Simulation summary

Compound	Space group	Theory	Result
SiC: 4H-SiC with 2 O and 1 H added, structure 670b30	-	PBEsol	relative energy (starting structure = 0) -3.04 eV
HfN electrode on a HfO₂/SiO₂ bilayer (2.5 nm/0.5 nm) with oxygen, contact and second planes containing respectively 3 carbon, 2 tungsten and 1 carbon	-	PBEsol rigid separation	work per unit area to separate the interface into two free surfaces 8.66 J/m²
NaCuO2	C2/m	r2SCAN meta-GGA	weighted surface energy of the Wulff shape 0.59 J/m²; surface area fraction of the dominant form on the equilibrium crystal shape 48 %; flatness of the Wulff construction 2.45; elongation ratio of the Wulff shape 1.21; sphericity Ψ of the equilibrium particle shape 0.75; formation energy at a particle size of 5 nm -1.091 eV atom⁻¹
BaYGa₂	Pmmn	DFT (PBE)	calculated density 4.97 g/cm³; energy relative to competing phases 52 meV per atom; atomisation energy per atom 3.32 eV atom⁻¹; density of states at the Fermi level 0.87 per eV per atom
LiHg₄Po₅	I4̄	r²SCAN+rVV10	calculated bandgap 0.00 eV
Ni5CuSi2	P4/mmm	DFT (PBE)	calculated density 7.83 g/cm³; energy relative to competing phases 48 meV per atom; atomisation energy per atom 4.94 eV atom⁻¹; density of states at the Fermi level 0.44 per eV per atom
Mg2PoTe	I-42d	r²SCAN+rVV10	calculated density 4.59 g/cm³; energy relative to competing phases 2 meV per atom; atomisation energy per atom 3.02 eV atom⁻¹
orthorhombic Sc₂Mo₃O₁₂	-	r2SCAN meta-GGA	calculated density 3.06 g/cm³; energy relative to competing phases -67 meV per atom; atomisation energy per atom 6.14 eV atom⁻¹